## TiGeMoO₆ (P3̄1c)
r2SCAN+U results
m*_DOS (electrons): 5.5 m_e
electron effective density of states (Nc) at room temperature: 3.2e+20 per cm³
energy distance to the next-lowest conduction band with the same spin orientation: 0.00 eV
hole eff. mass: 2.6 m_e
mdh*: 4.1 m_e
300 K effective density of valence-band states NV: 2.1e+20 per cm³

## CsRhP₂S₇ (C2)
r2SCAN+rVV10 results
m*_DOS (electrons): 3.7 m_e
electron effective density of states (Nc) at room temperature: 1.8e+20 per cm³
energy separation to the next conduction band: 0.21 eV
hole eff. mass: 3.7 m_e
mdh*: 5.2 m_e
300 K effective density of valence-band states NV: 2.9e+20 per cm³

## hilgardite-type Eu₂B₅O₉Br
DFT-r2SCAN results
m*_DOS (electrons): 0.39 m_e
electron effective density of states (Nc) at room temperature: 6e+18 per cm³
energy distance to the next-lowest conduction band with the same spin orientation: 0.36 eV
energy separation to the opposite-spin conduction band minimum: 0.30 eV
mdh*: 41 m_e
300 K effective density of valence-band states NV: 6.5e+21 per cm³

## LaAgTa₂O₇ (I4̄m2)
DFT-r2SCAN results
m*_DOS (electrons): 1.4 m_e
electron effective density of states (Nc) at room temperature: 4e+19 per cm³
energy separation to the next conduction band: 0.05 eV
hole eff. mass: 7.5 m_e
mdh*: 13 m_e
300 K effective density of valence-band states NV: 1.2e+21 per cm³

## Tl₄HgF₄ (I4/m)
r2SCAN+rVV10 results
m*_DOS (electrons): 1.2 m_e
electron effective density of states (Nc) at room temperature: 3.2e+19 per cm³
energy separation to the next conduction band: 0.96 eV
hole eff. mass: 0.89 m_e
mdh*: 1.6 m_e
300 K effective density of valence-band states NV: 5.3e+19 per cm³

## C5H8N4O3 (P21)
r2SCAN+rVV10 results
m*_DOS (electrons): 7.0 m_e
electron effective density of states (Nc) at room temperature: 4.7e+20 per cm³
energy separation to the next conduction band: 0.00 eV
hole eff. mass: 7.4 m_e
mdh*: 7.5 m_e
300 K effective density of valence-band states NV: 5.1e+20 per cm³

## BaCaTe₂ (R3m)
r2SCAN+rVV10 results
m*_DOS (electrons): 1.3 m_e
electron effective density of states (Nc) at room temperature: 3.8e+19 per cm³
energy separation to the next conduction band: 1.65 eV
hole eff. mass: 0.42 m_e
mdh*: 0.58 m_e
300 K effective density of valence-band states NV: 1.1e+19 per cm³

## Ba2CuIrO6 (I4/mmm)
DFT-r2SCAN results
m*_DOS (electrons): 2.8 m_e
electron effective density of states (Nc) at room temperature: 1.2e+20 per cm³
energy distance to the next-lowest conduction band with the same spin orientation: 0.13 eV
hole eff. mass: 5.2 m_e
mdh*: 8.9 m_e
300 K effective density of valence-band states NV: 6.7e+20 per cm³

## K₂PbMnBr₆ (R3̄)
r2SCAN+U+rVV10 results
m*_DOS (electrons): 2.1 m_e
electron effective density of states (Nc) at room temperature: 7.6e+19 per cm³
energy distance to the next-lowest conduction band with the same spin orientation: 0.17 eV
hole eff. mass: 2.6 m_e
mdh*: 3.1 m_e
300 K effective density of valence-band states NV: 1.3e+20 per cm³

## Li₃Nd₂YSe₆ (C2/m)
DFT-r2SCAN results
m*_DOS (electrons): 1.1 m_e
electron effective density of states (Nc) at room temperature: 3.1e+19 per cm³
energy separation to the next conduction band: 0.51 eV
hole eff. mass: 0.76 m_e
mdh*: 1.6 m_e
300 K effective density of valence-band states NV: 5.1e+19 per cm³

## TlRe₆Se₈Cl₃ (P1̄)
DFT-r2SCAN results
m*_DOS (electrons): 7.6 m_e
electron effective density of states (Nc) at room temperature: 5.3e+20 per cm³
energy separation to the next conduction band: 0.06 eV
hole eff. mass: 3.2 m_e
mdh*: 5.9 m_e
300 K effective density of valence-band states NV: 3.6e+20 per cm³

## C₁₃H₁₀Cl₅NO (P1̄)
r2SCAN+rVV10 results
m*_DOS (electrons): 4.9 m_e
electron effective density of states (Nc) at room temperature: 2.7e+20 per cm³
energy separation to the next conduction band: 0.06 eV
hole eff. mass: 22 m_e
mdh*: 11 m_e
300 K effective density of valence-band states NV: 8.7e+20 per cm³